HSE06 hybrid DFT predicts that Al3PAs2 (space group C222_1, orthorhombic) (remark: doubtful: it includes the strain energy of another functional's geometry) has an energy relative to the I-4m2 order of -1.983 meV/atom.
r2SCAN meta-GGA predicts that HfTi2NbSi8 (space group Amm2) has a density of states within about 0.4 eV of the Fermi level of 0.307 states/eV per atom.
DFT-LDA predicts that MgGa5 (space group P-6m2, hexagonal) has a density of states within about 0.2 eV of the Fermi level of 0.395 states/eV per atom.
DFT (PBE) gives PbZrO3 (space group Pm-3m, cubic) (fixed PbTiO3 cell) a mean distance to the nearest neighbour of 2.148 Å and a mean distance from the Zr site to its 6 nearest neighbours of 1.983 Å.